{"compound": "OH-terminated amorphous HfO2 (6.7 OH nm⁻²)", "system": "F atom (bonded to S; F-S 1.66 Å) of intact adsorbed SF4, θ = 0.84 nm⁻²", "method": "r2SCAN ΔSCF on r2SCAN+rVV10 geometries", "remark": "its lab check passed, but had no case like this; one small patch, and a learned potential made the glass", "F 1s core-level binding energy (CLBE, from the surface's pre-adsorption vacuum level, aligned to one measured peak) [eV]": 691.59}